Simulation summary

[TM] AlAsSe (P21/m) (remark: doubtful: it includes the strain energy of another functional's geometry): heat of formation = -0.5 eV per atom
[DFT-HSE06] CsSbN₂ (Fd3̄m), external pressure of 2 GPa: V/N = 21 A^3/atom
[DFT-HSE06] calcium zinc tungsten oxide (Ca₂ZnWO₆) (I4/m): theoretical lowest direct band-gap energy E_dir = 4.548 eV, median optical transition energy = 9.095 eV
[DFT-r2SCAN] NdSCl (P4/nmm): theoretical bandgap energy = 0.0 eV
[vdW-DF] MoPt₃ intermetallic (Pmmm): theoretical bandgap energy = 0.0 eV
[DFT-r2SCAN] AgTl₅ intermetallic (P4/mmm): C33 = 39.22 GPa, C44 = 7.23 GPa, VRH Poisson's ratio = 0.442, polycrystalline longitudinal elastic wave velocity vl = 1.897 km s⁻¹, shear sound speed (polycrystalline) = 0.614 km s⁻¹, Debye temperature from elastic constants = 68.72 K
[MACE-MPA-0 (machine-learned potential)] Hf4AlC2As (P-6m2): compression modulus = 147 GPa
[DSH] Al₄InAs₄Sb (I4̄m2): theoretical bandgap energy = 1.7 eV
[DFT-HSE06] Mn₂Fe₃Al₄ intermetallic (P3̄m1) (remark: doubtful): magnetic moment per atom = 1.2 Bohr magnetons per atom
[DFT-r2SCAN] ruthenium hafnium carbide (Ru₂Hf₂C₃) (C2/m), ε_[001] = +0.75%, uniaxial: V/N = 12 A^3/atom
[MS2] Cu₄SiGeS₆ (P1): effective mass of electrons = 0.21 m_0
[SevenNet-l3i5 (machine-learned potential)] lead niobium sulfide (PbNb₆S₁₆) (Amm2): frequency of the lowest Γ-point optical mode (negative values denote imaginary frequencies) = -91.26 cm-1